{"compound": "RbMo(SO4)2", "space_group": "No. 147", "method": "r²SCAN+U", "magnetisation [T]": 0.20}
{"compound": "NiAl8", "space_group": "I4/mmm", "method": "DFT-r2SCAN", "colour CIELAB (L*)": 90, "colour CIELAB (a*)": 1, "colour CIELAB (b*)": 1, "colour CIELAB (C*)": 1}
{"compound": "U2Pt2In", "space_group": "P4/mbm", "method": "DFT-r2SCAN", "electrons per atom (filled shells, In 5s)": 1.1, "band centre from the Fermi level (filled shells, In 5s) [eV]": -5.64, "electrons per atom (filled shells, In 5p)": 1.9, "band centre from the Fermi level (filled shells, In 5p) [eV]": -2.48}
{"compound": "fcc potassium", "method": "DFT-r2SCAN", "nearest neighbours (K–K) [Å]": 4.77}
{"compound": "lithium zinc bromide LiZnBr3", "space_group": "No. 11", "method": "r²SCAN+rVV10", "formation energy [eV per atom]": -1.27}
{"compound": "Mg-Rh-Cu compound Mg8RhCu2", "space_group": "No. 12", "method": "DFT-r2SCAN", "absorption of a small sphere in water (400 to 700 nm) [μm²/μm³]": 15, "absorption of a small sphere in water (700 to 1350 nm) [μm²/μm³]": 3.4}
{"compound": "Ba-Ru-Sn compound Ba3Ru2Sn7", "space_group": "No. 65", "method": "DFT-r2SCAN", "interband ε2 (3 eV)": 12, "interband ε2 (5 eV)": 6.8}
{"compound": "lanthanum magnesium iridium arsenide La2MgIr3As4", "space_group": "No. 115", "method": "DFT-r2SCAN", "nearest neighbours (Ir–As) [Å]": 2.46, "nearest neighbours (Mg–As) [Å]": 2.63, "nearest neighbours (La–As) [Å]": 3.27}
{"compound": "Nb-Ru-Ir compound Nb3RuIr2", "space_group": "No. 65", "method": "DFT-r2SCAN", "states at Fermi level with spin-orbit coupling [per eV per atom]": 0.87, "cohesive energy with spin-orbit coupling [eV/atom]": 6.77}
{"compound": "Ca-Sc-Cu compound CaSc3Cu8", "space_group": "No. 156", "method": "DFT-r2SCAN", "resistivity times mean free path along worst axis [×10⁻¹⁶ Ω m²]": 15.9}
{"compound": "Sr-Mg-Au compound Sr8Mg2Au", "space_group": "No. 12", "method": "DFT-r2SCAN", "nearest neighbours (Sr–Au) [Å]": 3.15, "nearest neighbours (Sr–Mg) [Å]": 3.57}
{"compound": "Cd2Br3F", "space_group": "No. 12", "method": "r²SCAN+rVV10", "mean electron effective mass [electron masses]": 0.36}
{"compound": "V2CrIr2CuAl2", "space_group": "No. 115", "method": "DFT-r2SCAN", "mean Bader charge (V) [e]": 1.10, "mean Bader charge (Cr) [e]": 0.19, "mean Bader charge (Ir) [e]": -2.92, "mean Bader charge (Cu) [e]": -0.48, "mean Bader charge (Al) [e]": 1.97}
{"compound": "aluminum oxyfluoride (AlOF)", "space_group": "No. 14", "method": "DFT-r2SCAN", "mean Bader basin volume (Al) [Å³]": 3.4, "mean Bader basin volume (O) [Å³]": 15.3, "mean Bader basin volume (F) [Å³]": 13.1}
{"compound": "AgRhF5", "space_group": "C2/c", "method": "DFT-r2SCAN", "electron density of states mass [m_e]": 3.6, "effective density of conduction states at 300 K [per cm³]": 1.7e+20, "distance to the next conduction band of its spin [eV]": 0.00, "distance to the conduction bottom of the other spin [eV]": 0.81, "hole mass [m_e]": 1.3, "hole density of states mass [m_e]": 3.4}
{"compound": "rubidium chromium vanadium iodide RbCrVI6", "space_group": "No. 149", "method": "r²SCAN+U+rVV10", "electron mass (in the ab plane) [m_e]": 8.3, "electron mass (along c) [m_e]": 5.2}
{"compound": "calcium phosphide (Ca3P2)", "space_group": "No. 12", "method": "r²SCAN+rVV10", "mean Bader charge (Ca) [e]": 1.41, "mean Bader charge (P) [e]": -2.12}
{"compound": "cerium zirconium selenide Ce2ZrSe5", "space_group": "No. 62", "method": "r²SCAN shifted to the HSE06 gap", "refractive index at long wavelengths": 2.98, "electronic permittivity": 8.91, "refractive index at 589 nm": 3.35, "birefringence at long wavelengths": 0.119, "birefringence at 589 nm": 0.133, "onset of direct absorption at 1 per μm [eV]": 1.47}
{"compound": "rubidium lanthanum telluride RbLaTe4", "space_group": "No. 125", "method": "r²SCAN+rVV10", "mean Bader charge (Rb) [e]": 0.79, "mean Bader charge (La) [e]": 1.70, "mean Bader charge (Te) [e]": -0.62}
{"compound": "La2ZnSn", "space_group": "P4/mmm", "method": "DFT-r2SCAN", "electrons per atom (filled shells, La 5d)": 2.3, "band centre from the Fermi level (filled shells, La 5d) [eV]": -1.78, "electrons per atom (filled shells, La 4f)": 0.2, "band centre from the Fermi level (filled shells, La 4f) [eV]": -1.15, "electrons per atom (filled shells, Zn 3d)": 10, "band centre from the Fermi level (filled shells, Zn 3d) [eV]": -7.25}
{"compound": "AgCl4F", "space_group": "No. 15", "method": "r²SCAN+rVV10 shifted to the HSE06 gap", "onset of direct absorption at 1 per μm [eV]": 3.06, "calculated onset above band gap [eV]": 0.23, "onset of direct absorption at 10 per μm [eV]": 3.81, "direct absorption at 589 nm [per μm]": 0.00, "efficiency of an ideal solar cell 0.5 μm thick by direct absorption [%]": 3.9}
{"compound": "Ca2Pt3Sn5", "space_group": "Pnma", "system": "119Sn Mössbauer spectrum", "method": "DFT-r2SCAN", "mean isomer shift against CaSnO3 or SnO2 [mm/s]": 1.95}
{"compound": "yttrium iron germanide YFe2Ge2", "space_group": "No. 139", "method": "DFT-r2SCAN", "log moment slope with log volume": 0.64, "hydrostatic bulk modulus [GPa]": 112}
{"compound": "MgTi5Pt6", "space_group": "Immm", "method": "DFT-r2SCAN", "states at Fermi level with spin-orbit coupling [per eV per atom]": 0.66, "cohesive energy with spin-orbit coupling [eV/atom]": 5.59}